With r2SCAN+rVV10, we obtain for ScLiSe2 (space group R-3m) (remark: without LO-TO splitting) a top zone-centre optical mode of 322 cm-1.
Calculations on CoSbTe (space group Pmn21) with r²SCAN yield a total magnetic moment per atom of 0.00 μB/atom.
With r2SCAN+rVV10, we obtain for PdKRbTe2 (space group Imm2) a lowest zone-center optical phonon frequency of 17 cm-1 and a maximum zone-center phonon frequency with LO-TO splitting of 205 cm-1.
With r2SCAN+rVV10, we obtain for Ce2O6C (space group Cmcm) (no spin) a V/N of 11.4 Å³ per atom.